Simulation summary

Calculations on BaZnB$_2$O$_5$ (#5) with r2SCAN yield a density of 4.27 g/cm³, an energy above competing phases of 9 meV/atom and a cohesive energy of 5.96 eV/atom.

Calculations on the (11-2) surface of ScTi5N4 (C2/m) with r2SCAN yield a surface energy of 1.72 J/m².

Calculations on dirubidium carbonate (#14) with r2SCAN yield a density of 3.55 g/cm³, an energy above competing phases of -287 meV/atom and a cohesive energy of 4.81 eV/atom. Experimentally, it has a density of 3.468 g/cm³.

With r2SCAN, we obtain for PbYCuS$_3$ (#62) (face: (0 1 3)) a mean surface energy of the equilibrium shape of 0.441 J/m², a share of the equilibrium shape on its main form of face of 32 %, a flatness of the equilibrium shape of 1.99, an elongation of the equilibrium shape of 1.01, a sphericity of the equilibrium shape of 0.84 and a formation energy of a 5 nm particle of -1.222 eV per atom.

Calculations on the (210) surface plane of NdMg$_{12}$ (#139) with r2SCAN yield a surface energy of 0.91 J/m².

With a learned potential, on slabs that it relaxed and DFT didn't, we obtain for RbNaZnP2O7 (P21/c) a mean surface energy of the equilibrium shape, from slabs that a learned potential relaxed and DFT didn't of 0.617 J/m², a share of the equilibrium shape on its main form of face, from slabs that a learned potential relaxed and DFT didn't of 40 %, a flatness of the equilibrium shape, from slabs that a learned potential relaxed and DFT didn't of 1.23, an elongation of the equilibrium shape, from slabs that a learned potential relaxed and DFT didn't of 1.25 and a sphericity of the equilibrium shape, from slabs that a learned potential relaxed and DFT didn't of 0.88.

Calculations on a B interstitial defect in NbIrGe (#62) with r2SCAN yield a binding energy of one added B atom of -0.97 eV, a volume that one added B atom takes up of 7.2 Å³ and a change of the cell's net moment with one B atom added of 0.00 μB.

With r2SCAN, we obtain for the (110) surface plane of spinel iron(II) orthogermanate (remark: may be polar) a surface energy of 0.76 J/m².

With rev-vdW-DF2, we obtain for Hf$_3$Te$_2$ (#139) a computed band gap of 0.00 eV.

Calculations on Cu6TaNbSe8 (F-43m) with r2SCAN yield a static permittivity that screens a point charge of 7.0.

With r2SCAN, we obtain for fcc elemental iron a density of 7.64 g/cm³, an energy above competing phases of 102 meV/atom, a cohesive energy of 4.56 eV/atom and a states at Fermi level of 0.76 per eV per atom. Experimentally, Fe (Fm-3m) has a density of 7.65 g/cm³ (γ, fcc, high-temperature phase) and a cohesive energy of 95.2 kcal/mol (γ, standard sublimation enthalpy).

With HSE06, we obtain for Ce$_5$Zr$_3$O$_{16}$ (#21) a computed least direct gap of 3.60 eV and a computed band gap with spin-orbit coupling of 3.42 eV.

Calculations on SmSnF$_7$ (#14) with r2SCAN yield an energy of formation of -3.51 eV per atom.

Calculations on ordered BeSiAs$_{1.5}$P$_{0.5}$ (#5) with r2SCAN yield a density of 3.73 g/cm³ and an energy above competing phases of 4 meV/atom.

Calculations on V$_2$Mn$_4$Al$_3$ (#139) with r2SCAN yield a mean energy of a set of vacancies of 1.07 eV.

Calculations on zinc blende ZnS with HSE06 yield a computed least direct gap of 3.43 eV. Measurements on it find a band gap of 3.68 eV (zincblende, 300 K).

With r²SCAN+rVV10, we obtain for BaZnOTe (#63) a volume of 23.1 Å³ per atom.

With r²SCAN+U, we obtain for Cu$_2$MgO$_4$ (#141) a volume of 11.2 Å³ per atom.

With r2SCAN, we obtain for a neutral vacant Fe site in Fe$_3$Pd$_5$ (#65) (iron chemical potential at its upper limit) a defect formation energy of 1.20 eV.

With HSE06, we obtain for HgInAsSe (R3m) a computed band gap of 0.20 eV.

With r2SCAN, we obtain for KZrS$_2$ (#166) a shear modulus of 39 GPa and a Young's modulus of 96 GPa.

Calculations on Mg$_7$PdV$_8$O$_{16}$ (#2) with HSE06 yield an energy of formation of -2.47 eV per atom.

With a learned potential, on slabs that it relaxed and DFT didn't, we obtain for beta-SrGe(PO$_4$)$_2$ a mean surface energy of the equilibrium shape, from slabs that a learned potential relaxed and DFT didn't of 0.85 J/m², a share of the equilibrium shape on its main form of face, from slabs that a learned potential relaxed and DFT didn't of 59 %, a flatness of the equilibrium shape, from slabs that a learned potential relaxed and DFT didn't of 1.429, an elongation of the equilibrium shape, from slabs that a learned potential relaxed and DFT didn't of 1.05 and a sphericity of the equilibrium shape, from slabs that a learned potential relaxed and DFT didn't of 0.83.

With r2SCAN, we obtain for the (170) surface plane of Sr$_3$Pt$_2$Zn$_3$ (#63) a surface energy of 0.64 J/m².